[PBEsol] Cs2CuMnCl6 (space group I4/mmm), (100) surface, 3.6 Å film: largest spin moment on one atom = 3.532 μB